crystal	system	functional	remark	result
reaction tmeda* → CH3N(CH2)CH2CH2N(CH3)CH3* + H* on Al-terminated NiAl(100)	tmeda: tetramethylethylenediamine	r2SCAN+rVV10//rev-vdW-DF2	not checked against measurements	ΔrE for separately adsorbed species -0.70 eV
otherwise H-covered Si(001)-2×1 with rebonded SB steps	reaction B2H6(g) → BH3* + BH3(g) (dissociative adsorption) at two neighbouring rebonded atoms at a step's foot (bare Si and bare Si), 4.73 nm² cell	RPBE//r2SCAN+rVV10	not checked against measurements; other bonds change too	reaction energy with both reactants and products at infinite separation -0.07 eV
elementary step *CH3C(O)CHC(CH2)O → *CH2C(O)CHC(CH2)O + *H over Sc/Si-terminated ScSi(010) (lattice parameters ordered c < a < b)	-	optB88-vdW//rev-vdW-DF2	not checked against measurements	ΔrE for separately adsorbed species -0.13 eV
SiH2Cl–H bond-breaking step SiH3Cl* → SiH2Cl* + H* on Si-terminated NbSi2(10-12) with 7.8 CH3O nm⁻² preadsorbed	cell cross-section 1.53 nm^2	r2SCAN+rVV10//rev-vdW-DF2	not checked against measurements; the surface itself rearranges; an adsorbed state may be short-lived; it may split as it lands	ΔrE for separately adsorbed species -0.07 eV
reaction HCl* → Cl* + H* on Al/Cu-terminated η2-CuAl(001) (axes b < c < a)	-	rev-vdW-DF2	not checked against measurements	ΔrE for separately adsorbed species -1.66 eV
elementary step Si3H8* → SiH3SiH2* + SiH3* on the Si-terminated tetragonal MoSi2(112) slab bearing 2.4 (CH3)3CN species per nm²	cell cross-section 1.65 nm^2	RPBE//rev-vdW-DF2	not checked against measurements	ΔrE for separately adsorbed species 0.43 eV
RhCl(CO)* → RhCl* + CO* on Rh(211) precovered with 15.0 O atoms/nm²	cell cross-section 1.07 nm^2	RPBE//rev-vdW-DF2	this method puts whole depositions too far uphill; the surface itself rearranges; the layer rearranges into a higher form than its reference, and a lower one may exist; an adsorbed state may be short-lived; the search may have missed a lower arrangement of the layer	ΔrE for separately adsorbed species 1.07 eV
otherwise clean germanium (001)-(2×1) surface	reaction CH3* + H* → CH4(g) (recombinative desorption) at facing atoms of two dimer rows (Ge-CH3 and Sn-H), periodic surface cell, 2.56 nm²	HSE06-D3(BJ)//r2SCAN+rVV10	not checked against measurements	reaction energy to the separated products 0.11 eV; reaction energy with products still adsorbed -0.01 eV; desorption energy of the gas-phase product 0.12 eV
the reaction SiIN(C(CH3)(NCH3))(CH3)* → Me-amd* + SiI* on Ni/Si-terminated NiSi(010) (axes b < a < c)	Me-amd: N,N'-dimethylacetamidinate	optB88-vdW//rev-vdW-DF2	not checked against measurements	ΔrE for separately adsorbed species -0.49 eV
Nb2O5 (amorphous)	reaction Nb-O + H2 → Nb-H + H-O of one molecule with one Nb-O bond, one site selected for a low-lying transition state and product, d(Nb–O) = 1.88 Å, ∠Nb–O–Nb = 99°, attacked Nb with 5 O neighbors, leaving O with 2 Nb	r2SCAN+rVV10	this method missed its lab check on reaction energies; a learned potential made the glass; other bonds change too; the search is unsure in glasses with a metal; reducing the cations instead may be far more favourable; the attacked bond doesn't fully break	E(product) − E(empty glass) − E(free molecule) -0.36 eV
otherwise H-passivated Ge(001)-2×1 surface	reaction SnCl2(g) → SnCl2* (addition to dangling bonds; the Sn atom bridges the two sites) at the two atoms of one dimer (bare Ge and bare Ge), periodic surface cell, 2.56 nm²	HSE06-D3(BJ)//r2SCAN+rVV10 with a ωB97M-V cluster correction	not checked against measurements	E(product) − E(separated reactants) -1.09 eV
hydroxylated bixbyite In2O3(111) with 3.4×10¹⁴ cm⁻² bridging OH groups	reaction OH* + HCOOH → O2CH* + H2O (surface group's replacement), periodic surface cell, 1.78 nm²	HSE06-D3(BJ)//r2SCAN+rVV10	not checked against measurements; the product isn't quite the equation's	reaction energy with both reactants and products at infinite separation -0.93 eV; ΔE_rxn from the separated reactants to the adsorbed products, prior to desorption -1.57 eV; desorption energy of the gas-phase product 0.65 eV